Computed values

crystal  case  theory  remark  result
WSi2 film grown by thermal ALD from sequential WBr5 and Si3H8 exposures, in that order, on Si-terminated tetragonal-phase WSi2(112)  doses: 10 Pa for 2 s then 100 Pa for 10 s, with 5 s purges  a mean-field microkinetic model on optB88-vdW//rev-vdW-DF2 (worse than guessing on published processes)  this model missed its lab check; growth from the precursor alone may be false; some by-products' volatility is assumed; saturation is unsure, as dense layers rebuild the surface; no growth of WSi2; that may be false, as this functional puts deposition too far uphill; the outcome rests on a by-product's vapour pressure, which is very unsure  net Si growth per cycle (200 °C) 0.00 atoms/nm²; net W growth per cycle (200 °C) 0.00 atoms/nm²
thermal ALD of TiSi2 on Si-terminated C54-TiSi2(111) from TiCpCl3, then SiH3CH3  doses: 10 Pa for 2 s then 100 Pa for 10 s, with 5 s purges  a mean-field microkinetic model on RPBE//rev-vdW-DF2 (worse than guessing on published processes)  this model missed its lab check; the model has no sink for the precursor's carbon, so any that stays limits growth; saturation is unsure, as dense layers rebuild the surface; no growth of TiSi2, with solid C favoured; that may be false, as this functional puts deposition too far uphill; not yet steady  net Si growth per cycle (100 °C) 0.016 atoms/nm²; net Ti growth per cycle (100 °C) 0.00 atoms/nm²